Calculated properties

With r²SCAN, we obtain for the Sb_Si defect in diamond cubic elemental silicon in Fd-3m (charge +1) (remark: such values missed their lab check; one k-point can split like atoms by about 0.3 eV; the frozen core may make Si's shifts 10 to 20% too large) an initial-state Si 2p core-level shift (CLS) in binding energy vs. pristine bulk, mean over 4 atoms 2.6 Å from the defect centre of 0.64 eV and an initial-state Si 2p core-level shift (CLS) in binding energy vs. pristine bulk, mean over 12 atoms 3.9 Å from the defect centre of 0.32 eV.
With r²SCAN, we obtain for the O_i–B_C center in 4H-carborundum (4H polytype, charge +1, on the C site with 4 Si at 1.89 Å) (remark: such values missed their lab check; the frozen core may make Si's shifts 10 to 20% too large) a defect-induced change in the 2p binding energy of one silicon atom 2.0 Å from the center of the defect (initial-state model, relative to the perfect crystal) of 1.24 eV, a defect-induced change in the 2p binding energy of one silicon atom 2.1 Å from the center of the defect (initial-state model, relative to the perfect crystal) of 1.28 eV, an initial-state Si 2p core-level shift (CLS) in binding energy vs. pristine bulk, mean over 2 atoms 2.3 Å from the defect centre of -0.34 eV, a defect-induced change in the 2p binding energy of one silicon atom 3.3 Å from the center of the defect (initial-state model, relative to the perfect crystal) of 0.55 eV, a defect-induced change in the 2p binding energy of one silicon atom 3.5 Å from the center of the defect (initial-state model, relative to the perfect crystal) of 0.41 eV and a defect-induced change in the 2p binding energy of one silicon atom 4.7 Å from the center of the defect (initial-state model, relative to the perfect crystal) of 0.57 eV.